We ran hybrid DFT (HSE06) on Ti on In's site next to interstitial O in bixbyite In2O3 (space group Ia-3) (charge 0, spin 1/2, on the In site with 6 O at a mean 2.19 Å, about C1 symmetry, nucleus: In with 6 O at 2.13 to 2.25 Å, 3.03 Å from the atom with the most spin) (remark: this charge is never the stable one; the isotropic part lacks core polarization) and found that its isotropic hyperfine coupling constant a<sub>iso</sub> for ¹¹⁵In is -45.7 MHz and its anisotropic ¹¹⁵In hyperfine interaction constant b (A∥ = a + 2b) is -1.45 MHz.
When Zn-site Li neighboring a H interstitial in monoclinic InGaZnO<sub>4</sub> (space group P2/m) (Ga and Zn ordered in rows, charge +1, spin 1/2, about C1 symmetry, nucleus: In with 6 O at 2.14 to 2.29 Å and 1 H at 2.41 Å, 4.75 Å from the atom with the most spin) is calculated with PBEsol on HSE06 geometries (remark: the isotropic part lacks core polarization), the isotropic hyperfine coupling constant a<sub>iso</sub> for ¹¹⁵In is -34.6 MHz and the anisotropic ¹¹⁵In hyperfine interaction constant b (A∥ = a + 2b) is 0.83 MHz.